Calculations on tetragonal Ga<sub>3</sub>CrO<sub>6</sub> (P-4m2, no. 115) with r²SCAN+U yield a largest atomic moment of 2.42 μB, a magnetisation of 0.00 T and a lead of parallel spins over the best other order of -9 meV per magnetic atom. Calculations on orthorhombic FeO(NO<sub>3</sub>) (Pna2<sub>1</sub>, no. 33) with r²SCAN+U+rVV10 yield a largest atomic moment of 3.59 μB, a magnetisation of 0.00 T and a lead of parallel spins over the best other order of -301 meV per magnetic atom.